Computed values

* orthorhombic Nd2CuSn6 (space group Cmmm), (151)-oriented surface: r2SCAN surface energy per unit area 0.81 J/m2
* tetragonal AcZnGa3 (space group I4mm): r2SCAN+rVV10 elongation of the Wulff shape 1.17, flatness of the equilibrium crystal shape 1, weighted surface energy of the Wulff shape 1.11 J/m2, formation energy ΔE_f for a 5 nm crystallite -0.388 eV per atom, equilibrium crystal shape (ECS) sphericity Ψ 0.93, area fraction of {001} facets in the Wulff shape 0.5 %